Computed values

- LiLaRu2O6 (space group P4/mmm), at 5 GPa: GGA-PBE calculated band gap 0.00 eV
- copper: GFN1-xTB (tight binding) bulk modulus 72 GPa [measured: bulk modulus = 140 GPa (293 K, soft)]
- CaZn2 (space group P6/mmm), +2% biaxial strain parallel to (0001), zero out-of-plane strain: r2SCAN meta-GGA (remark: doubtful) energy relative to the unstrained cell 6.123 meV/atom
- Si2GeSn (space group Cm): r2SCAN meta-GGA density of states within about 0.4 eV of the Fermi level 0.098 states/eV per atom